First-principles data

Formula & Space group & Case & Theory & Remark & Result \\
\hline
vitreous Na2Si2O5 & - & one N2 molecule, at one cell's bottleneck, in a ring of 2 Na, 4 Si and 6 O atoms, centred 2.23 Å from the nearest atom of the undisturbed glass, closest contact N to Na 2.44 Å & PBE0-D3(BJ) on r2SCAN+rVV10 geometries & not checked against measurements; a learned potential made the glass & permeation energy barrier ΔE_perm (top of the easiest pathway through the glass, with the free gas as zero) 1.29 eV; overall diffusion barrier along the optimal minimum-energy path (MEP) through the glass, referenced to the lowest-energy site 1.58 eV \\
CoCp2 adsorbed on bare NiSi(010), in the setting Pnma, whose b is the shortest axis & - & coverage 0.89 per nm², intact & r2SCAN+rVV10 & partly dissociated, with a bond stretched by over 18%; the thin slab distorts; the surface is metastable, as it has a lower form; a bond of the surface opens & deformation energy of the substrate 0.36 eV; E_def(adsorbate) 3.40 eV; ΔE_int of the deformed adsorbate and slab -6.00 eV; non-local dispersion part of the adsorption energy -0.83 eV \\
hexagonal VSi2 & #180 & disorder due to antisite defects, chemical long-range order 0.76 (1 ordered, 0 random), spin-polarized from a ferromagnetic start & r2SCAN on PBEsol geometries & this functional tends to overestimate metals' moments & DOS at EF 0.45 states/(eV atom); energy per atom relative to the perfect crystal 0.222 eV/atom \\
sapphire (Al2O3) & - & C_O–La_Al complex, charge -1, spin 1/2, about C1 symmetry, nucleus: O with 3 Al at 1.80 to 1.93 Å and 1 La at 2.19 Å, 4.26 Å from the atom with the most spin & HSE06 & - & principal component of A(¹⁷O) with the smallest absolute value -5.35 MHz; ¹⁷O principal hyperfine coupling constant (middle by magnitude) -5.40 MHz; ¹⁷O principal hyperfine coupling constant (largest in magnitude) -12.8 MHz; core spin-polarisation contribution to A_iso(¹⁷O) 1.80 MHz \\
gaseous YCl2(OiPr) & - & name: dichloro(isopropoxo)yttrium & G0W0@ωB97X-D3(BJ)//ωB97X-D3(BJ) & not checked against measurements & vertical ionization energy from occupied level 19 (counted from the HOMO, degenerate levels as one) 33.8 eV \\
interstitial N near the interface of SiO2 on Si3N4 & - & 5.6 Å into the amorphous SiO2 from interface 1, bonded to 1 O + 1 Si at charge 0, bonded to 1 O + 2 Si at charge -1, Fermi level at the VBM of amorphous Si3N4, against N2 molecules & r2SCAN & one site in one model; not checked against measurements & formation energy of the 0 charge state 3.86 eV; formation energy of the -1 charge state 5.78 eV \\
cubic Cu & #225 & (100) cleavage with O occupying interstitial sites on the fracture plane, 3.92 O atoms/nm² (1 per 4 primitive surface cells), charge-neutral supercell, cleaved between atomic layers 1.79 Å apart & RPBE on rescaled r2SCAN geometries & not checked against measurements & change in relaxed ideal work of fracture per O atom (energy at the new surface minus that in the bulk, negative if embrittling) -2.14 eV; relative change in relaxed cleavage energy compared with the pristine crystal -51.0 %; relaxed cleavage energy (sum over both faces) 1.22 J/m2 \\
the gas-phase dissociative electron attachment e⁻ + SiCl3(hmds) → SiCl3⁻ + hmds & - & hmds: bis(trimethylsilyl)amido & r2SCAN-D4//ωB97X-D3(BJ) & not checked against measurements & reaction threshold energy from thermochemistry at 0 K 1.72 eV \\
a-InGaZnO (In:Ga:Zn = 3:2:1) & - & O atom (bonded to 2 In, 1 Ga and 1 Zn; 3.88 Å from the defect) at an O vacancy holding two H (charge +2; as one H on metal and a hydroxyl; the missing O was bonded to 2 In, 1 Ga and 1 Zn; nearest metals Zn at 1.8 Å, Ga at 1.9 Å, In at 2.8 Å, In at 2.8 Å and In at 3.2 Å) & r2SCAN & such values missed their lab check; a learned potential made the glass & ¹⁷O NMR quadrupolar coupling parameter C_Q 2.57 MHz; EFG tensor asymmetry 0.86 \\
C-type Y2O3 & - & Mn diffusing interstitially, path: the lowest for long-range travel, charge +3 & r2SCAN & depends on the cell's size; not checked against measurements & E_mig 1.04 eV \\
amorphous Ga-Zn oxide (Ga:Zn = 2:1) & - & O atom (bonded to 2 Ga and 1 Zn at 1.82 to 2.04 Å), defect-free, quenched sample 6 & HSE06 on r2SCAN geometries & such values missed their lab check; a learned potential made the glass & ¹⁷O NMR quadrupolar coupling parameter C_Q 5.27 MHz \\
amorphous In-Ga-Zn oxide (In:Ga:Zn = 3:1:2) & - & O atom (bonded to 3 In and 1 Ga; 2.91 Å from the defect) at interstitial H (charge -1; as H on metal; nearest metals Ga at 1.7 Å, In at 1.9 Å, In at 2.3 Å, Zn at 3.2 Å and Ga at 3.5 Å) & r2SCAN & not checked against measurements; a learned potential made the glass; usually not the lowest form at this charge; without the cell's charged background, about 0.2 eV higher per unit of positive charge; with the core hole its sign may differ & initial-state O 1s core-level binding energy shift relative to the O average in the defect-free film 0.40 eV; initial-state chemical shift of the O 1s XPS binding energy from the same atom's defect-free value 0.00 eV \\
the reactant complex of the gas-phase insertion SiH3N(CH3)2 + SiHCl → CH3N(CH3)SiH2SiH2Cl & - & singlet & PW6B95-D3(BJ)//ωB97X-D3(BJ) & not checked against measurements & 298 K enthalpy referenced to the isolated reactants -109.6 kJ/mol \\
clean Ir(111) & - & ordered monolayer of the carboxylic acid C5H10O2 (R-COOH → RCOO* + ½ H2, R = butyl), areal density 3.93 nm⁻², 1-molecule supercell & optB88-vdW on rev-vdW-DF2 geometries & not checked against measurements; noisy by about 0.05 eV & bare-surface work function Φ0 5.77 eV \\
GaP(110), otherwise clean & - & reaction H* + H* → H2(g) (recombinative desorption) at two top atoms that face each other across a trough (Ga-H and P-H), lateral cell size 1.25 nm² & rev-vdW-DF2//r2SCAN+rVV10 & r2SCAN+rVV10 missed its lab check on barriers; a state may be no true minimum & reverse energy barrier from the product state before desorption 0.72 eV \\
reaction Rh(MeCp)(chd)* + H* → Rh(chd)* + MeCpH* on Rh(100) & - & MeCpH: 1-methylcyclopentadiene, chd: 1,3-cyclohexadiene & rev-vdW-DF2 & this method missed its lab check; an adsorbed state has a lower form, perhaps behind a barrier; the path may rise further; only an estimate, as no saddle converged & E_act vs. separately adsorbed reactants 0.21 eV \\